First-principles data

When a surface W atom (bonded to 10 W, and to 2 C and Pt of the adsorbate; 0.1 Å above the adsorbate-free surface's top heavy atom) beside reacted Pt(MeCp)Me3 (split into C8H13Pt (on W) and CH3 (on W)) on adsorbate-free W(110) (coverage 0.88 per nm²) is calculated with r2SCAN+rVV10 (remark: other products may be lower), the length of the shortest tungsten–tungsten bond is 2.72 angstrom, the W-W bond length (max) is 3.23 angstrom, the minimum substrate–adsorbate bond length d(W–C) is 2.22 angstrom, the maximum W–C bond distance to the adsorbate is 2.36 angstrom and the distance from surface W to the bonded Pt atom of the adsorbate is 2.83 angstrom.